First-principles data

Q: What does PBE+D3(BJ) give for a nanosheet of tantalum ditelluride (TaTe2) (P6_3/mmc, hexagonal) (5 layers)?
A: The workfunction is 5.02 eV.

Q: What does DFT (PBE) give for the Ba2TiMnSb4(100) surface (I-4m2, tetragonal) (4.4 Å film)?
A: The DOS near EF (about ±0.2 eV) is 0.507 states/eV per atom, the near-EF spin polarization is -13.62 % and the max. atomic spin moment ms is 3.556 Bohr magnetons.

Task: estimate the EAM (force field) result for the (111) facet of niobium metal (Nb) (Im-3m, cubic) (4.7 Å film).
Answer: surface energy 2.32 J/m²
Experiment gives Nb (Im-3m) a mean surface energy of 2.1 J/m² (high temperature, near melting point).

Q: What does DFT-LDA give for a nanosheet of ordered In0.5Ga0.5S (remark: doubtful)?
A: The electron affinity χ is 4.63 eV.

Task: estimate the DFT-LDA result for a nanosheet of beta-gallium(II) sulfide (P6_3/mmc, hexagonal) (4 layers).
Answer: electron affinity χ 4.26 eV

Q: What does rev-vdW-DF2 give for a nanosheet of indium monosulfide (InS) (P-6m2, hexagonal) (3 layers)?
A: The cleavage energy is 0.26 J/m².

Q: What does DFT (PBE) give for W4SSe7 (P3m1)?
A: The calculated widest band gap in the vicinity of the Fermi level is 0.742 eV and the calculated E_LUMO − E_HOMO is 0.742 eV.

Task: estimate the HSE06@PBE result for the rock-salt strontia(001) surface (10.3 Å film).
Answer: calculated bandgap 3.79 eV
In experiments on bulk SrO (Fm-3m), the band gap is 5.8 eV.

Q: What does DFT (PBEsol) give for the Mo3TlTe3(0001) surface (P6_3/m, hexagonal) (11.4 Å film)?
A: The surface energy is 0.90 J/m².

Task: estimate the DFT (PBE) result for a sheet of BiSbTe3.
Answer: a-axis lattice constant 4.368 Å, b lattice parameter 7.584 Å and thickness excluding van der Waals radii 7.530 Å

Q: What does vdW-DF-cx give for the CsCl-type NiMn(110) surface (10.3 Å film)?
A: The surface energy is 2.46 J/m².

Q: What does r2SCAN meta-GGA give for the CoAgSn2(100) surface (Pmn2_1, orthorhombic) (5.8 Å film)?
A: The workfunction is 4.21 eV.